Computed values

| formula | case | theory | remark | result |
|---|---|---|---|---|
| gaseous Mo(C6H6)(CO) | name: (benzene)(carbonyl)molybdenum | PBE0-D3(BJ)//ωB97X-D3(BJ) | not checked against measurements | vertical ionisation energy (VIE) 6.52 eV; IE_ad 6.40 eV; electron affinity (vertical) 0.52 eV; adiabatic electron affinity (AEA) 0.75 eV; anion VDE 0.97 eV |
| biaxially strained (−1.5%) clean Si(001)-(2×1) | reaction Ge2H6(g) → GeH3* + GeH3* (dissociative adsorption; the two halves go to facing atoms of two dimer rows) at whichever two nearby dimer atoms give the lowest path (bare Si and bare Si), 2.29 nm² surface cell | RPBE//r²SCAN+rVV10 | not checked against measurements; a state with two lone dangling bonds may have a lower, spin-polarized form | product energy referenced to the separated reactants -1.10 eV |
| clean Mo(110) | reaction MoO2Cl2 → MoO2Cl* + Cl* at a full inhibitor layer of 1-hexyne (bound by BuCCH → C6H9* + ½ H2; 5.9 per nm²), cell footprint 1.54 nm², gas pressure set to 10 Pa | transition-state theory on optB88-vdW//r²SCAN+rVV10 | not checked against measurements; from a constrained structure, not a true saddle; the inhibitors move aside, over an unknown barrier; the top may be a constrained point on the way into the layer; with estimated vibrations | Arrhenius parameter Ea for the rate constant from the adsorbed state at 400 °C 2.29 eV; log10 of the surface reaction rate constant relative to the adsorbed state, k in s⁻¹, T = 400 °C -5.3; base-10 logarithm of the reverse rate coefficient in s⁻¹ at 400 °C 1.6; log10 of the one-way (forward) rate per site in s⁻¹ at 400 °C, with no reverse reaction -14.7 |
| wurtzite AlN with Sc on 16.7% of the cation sites | (0001) film at +1% biaxial strain, one quasi-random Al40Sc8N48 cell, uniform polarization reversal through the layered hexagonal structure | r²SCAN | - | c-axis spontaneous polarization, half the polarization change on switching 118.0 μC/cm2 |